First-principles data

Q: What does the RPA on the spins' coupling (on r²SCAN+U's orbitals) give for FeOBr in Pmmn?
A: The E_AFM − EFM (RPA) is -106 meV per magnetic atom.

Task: estimate the the RPA on the spins' coupling (on r²SCAN+U's orbitals) result for CrGeSbO6 in P42nm (remark: too small to rank the orders).
Answer: E_AFM − EFM (RPA) -2 meV per magnetic atom